Q: What does r2SCAN+rVV10 give for SnTe (Pnma)?
A: The band centre from the valence band top (filled shells, Te 5p) is -2.71 eV.

Q: What does r2SCAN+U give for Br₆CsNpRb (No. 163)?
A: The band centre from the valence band top (filled shells, Np 5f) is -1.02 eV, the electrons per atom (filled shells, Br 4p) is 5.4 and the band centre from the valence band top (filled shells, Br 4p) is -1.20 eV.

Task: estimate the r2SCAN+rVV10 result for Cd₂Cl₇Tl₃ (No. 55).
Answer: band centre from the valence band top (filled shells, Cl 3p) -2.27 eV

Q: What does r2SCAN+rVV10 give for AuBaLaSeTe₂ (No. 63)?
A: The band centre from the valence band top (filled shells, Se 4p) is -2.86 eV.

Q: What does r2SCAN+rVV10 give for As₂BaIn₂ (No. 11)?
A: The band centre from the valence band top (filled shells, As 4s) is -10.56 eV, the electrons per atom (filled shells, As 4p) is 4.1 and the band centre from the valence band top (filled shells, As 4p) is -2.55 eV.

Q: What does r2SCAN+rVV10 give for Ge₂HgS₄ (No. 87)?
A: The band centre from the valence band top (filled shells, S 3p) is -2.82 eV.

Task: estimate the r2SCAN+rVV10 result for Cl₂HgITl (No. 11).
Answer: band centre from the valence band top (filled shells, I 5p) -1.01 eV, electrons per atom (filled shells, Cl 3p) 5.5 and band centre from the valence band top (filled shells, Cl 3p) -1.73 eV

Q: What does r2SCAN+rVV10 give for AuLaTe₂ (No. 6)?
A: The band centre from the valence band top (filled shells, Te 5s) is -11.08 eV, the electrons per atom (filled shells, Te 5p) is 4.4 and the band centre from the valence band top (filled shells, Te 5p) is -2.44 eV.

Task: estimate the r2SCAN+rVV10 result for Cs2NiWS4 (Fddd).
Answer: band centre from the valence band top (filled shells, S 3p) -3.67 eV

Q: What does DFT-r2SCAN give for Y9InSi3S21 (R3)?
A: The band centre from the valence band top (filled shells, S 3p) is -2.22 eV.

Task: estimate the r2SCAN+rVV10 result for Ag₂Cs₂Se₄Zr (No. 21).
Answer: band centre from the valence band top (filled shells, Se 4p) -1.98 eV

Task: estimate the r2SCAN+rVV10 result for CdCsNdTe₃ (No. 63).
Answer: band centre from the valence band top (filled shells, Te 5s) -10.33 eV, electrons per atom (filled shells, Te 5p) 4.8 and band centre from the valence band top (filled shells, Te 5p) -1.66 eV

Q: What does r2SCAN+rVV10 give for chalcopyrite zinc tin diarsenide?
A: The band centre from the valence band top (filled shells, As 4s) is -10.96 eV, the electrons per atom (filled shells, As 4p) is 4.0 and the band centre from the valence band top (filled shells, As 4p) is -2.90 eV.

Task: estimate the r2SCAN+rVV10 result for K₂S₂SeSi (No. 12).
Answer: band centre from the valence band top (filled shells, S 3p) -2.23 eV

Q: What does DFT-r2SCAN give for Cu₃GaIn₂Se₆ (No. 5)?
A: The band centre from the valence band top (filled shells, Ga 4s) is -7.78 eV, the electrons per atom (filled shells, Ga 4p) is 1.7, the electrons per atom (filled shells, Se 4p) is 4.6 and the band centre from the valence band top (filled shells, Se 4p) is -3.74 eV.

Q: What does DFT-r2SCAN give for CsIn₅S₈ (No. 12)?
A: The band centre from the valence band top (filled shells, S 3p) is -1.81 eV.